compound  system  functional  remark  result
amorphous 2:1:3 indium-gallium-zinc oxide  13 O atoms (those within 4 Å of the defect) at an O vacancy holding one H (charge +1; as H on metal; the missing O was bonded to 1 In and 2 Zn; nearest metals Zn at 1.8 Å, In at 2.0 Å, Zn at 2.6 Å, Zn at 3.4 Å and Zn at 3.4 Å)  r2SCAN  not checked against measurements; a learned potential made the glass; without the cell's charged background, about 0.2 eV higher per unit of positive charge  average O 1s XPS binding-energy shift (initial-state approximation, referenced to the same atoms without the defect) 0.13 eV
an O vacancy with added 2 F near the interface of Al2O3 on Al0.25Ga0.75N(0001)  0.8 Å into the amorphous Al2O3 from interface 1, the Ga face, (0001), of Al0.25Ga0.75N against Al2O3  HISS  one site in one model; not checked against measurements  energy required to remove 2 F as free atoms, with the charge staying at 0 10.46 eV; dissociation energy into 2 free F atoms, Fermi level at the CBM of Al0.25Ga0.75N 10.46 eV
fluorinated wurtzite ZnO(10-10), with 11.9 F per nm²  C atom (in CH3; bonded to 3 H, and to Zn of the surface) of reacted InMe3 (split into C2H6In (on F and O) and CH3 (on Zn)), coverage 0.75 per nm²  HSE06 ΔSCF on r²SCAN+rVV10 geometries  its lab check passed, but had no case like this; the surface is metastable, as it has a lower form; other products may be lower  binding energy Eb of the carbon 1s level with respect to the vacuum level of the surface without adsorbates (calibrated to one measured line) 289.96 eV
model 2 of an amorphous SiO2 film on amorphous InGaZnO4  Zn atom (bonded to 4 O at 1.84 to 2.14 Å; 3.5 Å from the defect's centre; 1.6 Å into the amorphous InGaZnO4 from the interface) at an O vacancy with added H (charge +1; 0.1 Å into the amorphous SiO2 from the interface) in a stack  r²SCAN ΔSCF on HSE06 geometries  atoms' shifts narrowly missed their lab check; one small model of the interface; includes a wider rearrangement of the stack  Zn 2p CLS vs. the same atom with the defect absent 0.46 eV